Calculated properties

| Formula | Symmetry | System | Theory | Remark | Result |
|---|---|---|---|---|---|
| Rh (metallic rhodium) | Fm-3m | interstitial O paired with Mn substituting for Rh, 108-site supercell, pair separation 3.18 Å, 2 common host neighbors, O coordinated by 4 Rh | DFT (r2SCAN) | not checked against measurements | E_bind (> 0 attractive, < 0 repulsive) 0.001 eV |
| first transition state in the aqueous oxidation of the Si-H bond of SiH(SiH3)(OH)-H (a cluster model of silicon) by peracetic acid | - | 3 further explicit waters, etchant at 1 mol/L, multistep oxidation; at this point: Si-O forms and 2 H transfers | ωB97M-V/SMD//B3LYP-D4 | - | Si(central)–H(leaving) Wiberg index 0.89; IAO partial charge of the central Si 0.89 e; IAO atomic charge on the departing H atom -0.19 e; Wiberg bond order (WBO) of the forming silicon–oxygen bond 0.32 |